Calculated properties

PBEsol run on Mg2WPt3 (P4/mmm) finished: volume = 15.3 Å³ per atom
SG4 run on Fr2 H3 Rb1 (I4/mmm), ε_biax = -3% in the (100) plane finished: volume = 29.3 Å³ per atom